Computed values

4H-SiC (space group P63mc), defect pair of a Si monovacancy and H in an interstitial position (V(Si)–H(i)), 4H polytype, charge -1, spin 1, on the hexagonal site of Si, about C3v symmetry, nucleus: C with 4 Si at 1.88 to 1.90 Å, 2.97 Å from the atom with the most spin, mean of 3 alike
functional: hybrid DFT (HSE06)
principal ¹³C hyperfine coupling constant of smallest magnitude: 3.26 MHz
principal ¹³C hyperfine coupling constant of intermediate magnitude: 3.37 MHz
largest-magnitude principal component of the carbon-13 HFC tensor: 7.18 MHz
core spin-polarisation contribution to the ¹³C Fermi contact term: -1.21 MHz